DFT results

Crystal & Symmetry & Theory & Calculated band gap [eV] \\
\hline
NiAgSn$_2$ & P2$_1$/m & HSE06 hybrid DFT & 0.00 \\